| Compound | Symmetry | Case | Method | Remark | Surface energy per unit area [J/m2] |
|---|---|---|---|---|---|
| Zr3Ti2Si3 | Pnma | (201) surface | r2SCAN | - | 2.00 |
| tetragonal UHf3C4 | P4/nmm | (001) slab | PBEsol | - | 1.34 |
| Ca4SiTe2 | Cc | (110) surface | r2SCAN | may be polar | 0.62 |
| tetragonal Sr6In2NF | I4/mmm | (100) slab | r2SCAN | - | 0.64 |
| rhombohedral calcium orthovanadate | R-3c | (02-21) slab | r2SCAN | perhaps lowered by a distortion | 1.01 |
| monoclinic LuYO2(O2) | Cm | (010) slab | r2SCAN | - | 1.53 |
| hexagonal NiIrSb | P63/mmc | (10-12) slab, spin polarisation off | r2SCAN | perhaps lowered by a distortion | 0.49 |
| monoclinic Na3Cd2SbO6 | C2/m | (10-1) slab | r2SCAN | - | 0.77 |
| hexagonal Be3TaN3 | P-6m2 | (0001) slab | r2SCAN | - | 1.89 |
| orthorhombic ordered In0.2Ga0.8Sb | Imm2 | (010) slab | r2SCAN | - | 0.52 |
| tetragonal YZrAsS | P4/nmm | (110) slab | r2SCAN | - | 0.64 |
| ScPtP | Pnma | (210) surface | r2SCAN | - | 0.98 |